At the SCAN level, HfMoN2 [P-3m1] (P-3m1 atomic arrangement with 8% mixed pairs) (remark: doubtful: it includes the strain energy of another functional's geometry) shows a configurational energy (P3m1 ordering taken as zero) of 11.50 meV/atom.

At the LAK level, MgSnO2 [P4mm] (remark: doubtful: it includes the strain energy of another functional's geometry) shows an E_f of -2.0 eV per atom.

At the PET-OMat-S (machine-learned potential) level, MgLuIn3Tl3 [P-4m2] (+1% (001) biaxial strain) shows an average volume per atom of 26 Å^3/atom.

At the GGA-PBE level, TaVC2 [P4/mmm] (on the lattice of TaNbC2) shows a mean nearest-neighbour distance of 2.240 Å and a ⟨d_NN⟩ (V site, 6-fold coordination) of 2.240 Å.

According to PW91, Mo2GeSi3 [Amm2] (on the lattice of Ta2GeSi3) has a DOS near E_F (about ±0.2 eV) of 0.146 states/eV per atom.

At the GGA-PBE level, TaMoRuCo [Pmmm] shows a DOS near E_F (about ±0.2 eV) of 1.072 states/eV per atom and a mean Fermi velocity ⟨v_F⟩ of 4.333 10⁵ m/s.

According to GGA-PBEsol, HfSn3O8 [Amm2] has an average volume per atom of 11 Å^3/atom.

At the PET-OMAD-S (machine-learned potential) level, ordered Ta0.625Nb0.375C [R3m] shows a C44 of 192.5 GPa, a Poisson's ratio (Voigt–Reuss–Hill average) of 0.285, a v_L (polycrystal) of 6.354 km/s, a polycrystalline shear wave velocity of 3.483 km/s and a Debye temperature (elastic) of 520.2 K.